## sigma-Ni₂O₇P₂ (space group P2₁/c, No. 14)
BEEF-vdW results
remark: not the ground state; doubtful: it includes the strain energy of another functional's geometry
formation energy from the elements: -1.69 eV atom⁻¹